Calculated properties

Compound; Symmetry; Case; Method; Remark; Activation energy for H2 dissociation from the gas phase (this run's DFT functional) [eV]; ETS for H2 dissociation with this run's functional [eV]; E_ads(dissociated H2, adjacent fragments, this run's functional) [eV]
hafnium silicon selenide; P4/nmm, no. 129; (001) slab; r²SCAN+rVV10; on (001), next to Hf and Se; 2.00; 2.00; 1.73